PBEsol predicts that Mg3NbSbO8 (R3m) has a static k value of 9.5.
r2SCAN+D3(BJ) gives Cd6TiO8 (#225) (remark: doubtful) a static k value of 18.5.
PBEsol predicts that NbVO5 (#129) has a static k value of 24.7.
r2SCAN gives K6PbGeSe6 (Cm) a static k value of 10.5.
r2SCAN predicts that ordered Si0.5Ge0.5 (#4) ([100] axis strained by -3%, remaining dimensions unchanged) has a static k value of 21.7.
LDA predicts that LiLuPtSn (F-43m) has a static k value of 24.1.
PBEsol predicts that ordered CaSn0.5Ge0.5Se2 (#10) (-1.5% (001) biaxial strain) (remark: doubtful) has a static k value of 46.9.
PBEsol gives Li2AgPO4 (#121) a static k value of 7.3.
PBEsol predicts that GaAsS4 (#82) has a static k value of 9.8.
r2SCAN predicts that LiAgGa2Se4 (I-4) has a static k value of 9.1.
PBEsol gives LiNbOsSn (#216) a static k value of 45.1.
PBEsol predicts that ordered Sc0.5In0.25Al0.25N (#156) has a static k value of 12.8.
r2SCAN+D3(BJ) predicts that CsNa2SbO4 (#121) has a static k value of 6.2.
PBEsol predicts that Ca2InPN4 (#31) (remark: doubtful) has a static k value of 11.8.
r2SCAN predicts that Ba2CdAl2O6 (#12) has a static k value of 18.1.
PBEsol gives KMgAsCl6 (P312) a static k value of 9.9.